Calculated properties

Q: What does r²SCAN give for lonsdaleite Ge?
A: The c44 is 43.57 GPa, the Hill-averaged Poisson ratio is 0.198, the empirically estimated Vickers hardness is 8.195 GPa, the polycrystalline longitudinal sound velocity is 5.225 km s⁻¹, the polycrystalline shear wave velocity is 3.205 km s⁻¹ and the θD from elastic constants is 371.3 K.
When Ge (Fd-3m) is measured, the Poisson's ratio is 0.28, the microindentation hardness is 7.644 GPa, the longitudinal speed of sound is 5.41 km/s and the transverse speed of sound is 3.1 km/s (293 K). When Ge (phase not stated) is measured, the Debye temperature is 366 K (1 to 4 K, calorimetric).

Task: estimate the PET-MAD-S 1.6 (machine-learned potential) result for scheelite-type CaMoO4 (space group I41/a).
Answer: c44 36.33 GPa, Hill-averaged Poisson ratio 0.298, polycrystalline longitudinal sound velocity 5.659 km s⁻¹, polycrystalline shear wave velocity 3.035 km s⁻¹ and θD from elastic constants 429.3 K
Measurements on it find a C44 of 36.91 GPa (single crystal), a Poisson's ratio of 0.29, a longitudinal speed of sound of 5.601 km/s (tetragonal, single crystal, 298 K, Hill average of single-crystal constants, adiabatic, ultrasonic pulse), a transverse speed of sound of 3.066 km/s (tetragonal, single crystal, 298 K, Hill average of single-crystal constants, adiabatic, ultrasonic pulse) and a Debye temperature of 432.8 K (298 K, from elastic constants, Hill average from single-crystal elastic constants, ultrasonic pulse).

Task: estimate the PET-MAD-S 1.6+D3(BJ) (machine-learned potential) result for Al4B2P3Sb3 (space group P-4m2, No. 115).
Answer: c44 56.31 GPa, Hill-averaged Poisson ratio 0.263, empirically estimated Vickers hardness 6.619 GPa, polycrystalline longitudinal sound velocity 5.909 km s⁻¹, polycrystalline shear wave velocity 3.353 km s⁻¹ and θD from elastic constants 403.2 K

Task: estimate the SevenNet-l3i5+D3(BJ) (machine-learned potential) result for Mg2SnTe4 (space group I-42m) (remark: doubtful: it relaxed to a cell whose proportions differ from the given one's by over 8%).
Answer: c44 17.92 GPa, Hill-averaged Poisson ratio 0.268, polycrystalline longitudinal sound velocity 2.465 km s⁻¹, polycrystalline shear wave velocity 1.387 km s⁻¹ and θD from elastic constants 142.9 K

Q: What does MACE-MPA-0 (machine-learned potential) give for Au2Ba (space group P6/mmm, No. 191) (with the lattice vectors of BaGe2)?
A: The c44 is 13.15 GPa and the Hill-averaged Poisson ratio is 0.423.

Task: estimate the PET-OMat-S (machine-learned potential) result for Hf3NbRh6Y2 (space group I4mm, No. 107).
Answer: c44 35.10 GPa, Hill-averaged Poisson ratio 0.390, polycrystalline longitudinal sound velocity 3.987 km s⁻¹, polycrystalline shear wave velocity 1.692 km s⁻¹ and θD from elastic constants 215.7 K

Task: estimate the MACE-MPA-0 (machine-learned potential) result for CdMg2S4Zn (space group P3m1, No. 156).
Answer: c44 16.94 GPa, Hill-averaged Poisson ratio 0.342, polycrystalline longitudinal sound velocity 5.101 km s⁻¹, polycrystalline shear wave velocity 2.502 km s⁻¹ and θD from elastic constants 293.3 K

Q: What does MACE-MPA-0 (machine-learned potential) give for Al2AuPd (space group P-3m1, No. 164) (with the lattice vectors of PdAuIn2)?
A: The c44 is 1.16 GPa and the Hill-averaged Poisson ratio is 0.340.